DFT results

hexagonal La2O3 [P-3m1], N on O's site next to Si on La's site, charge +1, spin 1/2, on the O site with 6 La at a mean 2.73 Å, about Cs symmetry, nucleus: La with 6 O at 2.39 to 2.73 Å and 1 N at 2.41 Å, 2.41 Å from the atom with the most spin | DD-PBE0 on HSE06 geometries (remark: this charge is never the stable one; the isotropic part lacks core polarization) | isotropic ¹³⁹La hyperfine coupling a: 278 MHz | axial ¹³⁹La hyperfine coupling b (A∥ = a + 2b): 64.0 MHz